Simulation summary

Within r2SCAN, K2Pt(CN)4Cl2 (space group #14) is found to have an electron mass parallel to the b-axis of 1.7 m_0, a m_e* (3° from [001]) of 3.6 m_0 and an electron effective mass at 3° from the normal to the bc plane of 6.9 m_0.

Within r2SCAN, CaCu5-type GdFe5 (space group #191) is found to have a Gd atomic magnetic moment μ(Gd) of -7.41 μ_B.